DFT results

Ta at the Σ13 (431)[-111] symmetric tilt grain boundary in bcc Mo, substituting on the most open Mo site, one solute atom per 1.01 nm²; r2SCAN meta-GGA (remark: this method missed its lab check); dopant or impurity segregation energy, bulk Mo substitutional site as zero (negative if trapped) -0.21 eV